Computed values

compound; case; functional; remark; result
Pd(111) (clean surface); "Cl atom (in Cl3Si; bonded to Si; one of 2 alike) of reacted Si2Cl6 (split into Cl3Si (on Pd), 2 × Cl (on Pd) and ClSi (on Pd)), θ = 0.95 nm⁻²"; RPBE ΔSCF on r²SCAN+rVV10 geometries; "not checked against measurements; other products may be lower"; Cl 2p3/2 binding energy shift relative to Cl bonded to Si in gas-phase Si2Cl6 (work function of the adsorbate-free surface added) -2.95 eV
clean NiSi(010) (Pnma setting, b the shortest axis); "Cl atom (bonded to W, and to Si of the surface; one of 2 alike) of intact adsorbed WCl5, θ = 0.89 nm⁻²"; RPBE ΔSCF on r²SCAN+rVV10 geometries; "not checked against measurements; the thin slab distorts; the surface is metastable, as it has a lower form; at best metastable, as a reacted form is lower"; Cl 2p3/2 binding energy shift relative to Cl bonded to H in gas-phase HCl (work function of the adsorbate-free surface added) -3.71 eV